DFT results

rhombohedral MgZn$_4$O$_5$ [R3m] ((10-10) in-plane biaxial strain of +1%) was studied in rigid-ion Morse (force field), where its energy relative to the unstrained cell equals 1.280 meV/atom and its mean in-plane stress, positive in tension equals 1.741 GPa.
wurtzite SiC ((0001) in-plane biaxial strain of -1%) was studied in DFT-PBE, where its energy relative to the unstrained cell equals 3.972 meV/atom and its mean in-plane stress, positive in tension equals -6.108 GPa.
Within DFT-PBE, tetragonal In$_2$GaSb$_3$ [I-4m2] ((001) in-plane biaxial strain of +1%) is found to have an energy relative to the unstrained cell of 1.157 meV/atom and a mean in-plane stress, positive in tension of 0.545 GPa.
Within PET-OMAD-S (machine-learned potential), Ga4NPAs2 [I-4] (+1% biaxial strain in the (001) plane) is found to have an energy relative to the unstrained cell of 1.497 meV/atom and a mean in-plane stress, positive in tension of 1.268 GPa.
zabuyelite (Li$_2$CO$_3$) ((001) in-plane biaxial strain of +1.6%) was studied in DFT-PBEsol, where its energy relative to the unstrained cell equals 1.619 meV/atom and its mean in-plane stress, positive in tension equals 1.828 GPa.
Within EAM (force field), tetragonal Fe$_2$PtNi$_9$ [P4/mmm] ((100) in-plane biaxial strain of +3%) is found to have an energy relative to the unstrained cell of 8.645 meV/atom and a mean in-plane stress, positive in tension of 3.593 GPa.
Within rigid-ion Morse (force field), orthorhombic ZrTi$_3$O$_8$ [C222] (under +3.6% shear between [100] and [010]) is found to have an energy relative to the unstrained cell of 2.957 meV/atom and a shear stress of 2.168 GPa.
tetragonal Ba$_2$SrTi$_3$O$_9$ [P4/mmm] (+1% [001] uniaxial strain, lateral dimensions fixed) was studied in rigid-ion Morse (force field), where its energy relative to the unstrained cell equals 0.879 meV/atom and its uniaxial stress, positive in tension equals 2.213 GPa.